DFT results

| crystal | case | method | remark | most stable defect charge state with the Fermi energy at the amorphous In<sub>2</sub>O<sub>3</sub> valence-band edge [e] | most stable charge state when E<sub>F</sub> lies at the CBM of a-In<sub>2</sub>O<sub>3</sub> [e] |
|---|---|---|---|---|---|
| interstitial O near the interface of amorphous HfO2 on amorphous In2O3 | 6.8 Å into the amorphous In2O3 from interface 1, bonded to 1 In + 2 O at charge +2, bonded to 4 In at charge -2 | TASK | one site in one model; shallow levels aren't counted; includes a wider rearrangement of the stack; the defect moves or rebonds away from this site; its depth differs with its charge | 2 | -2 |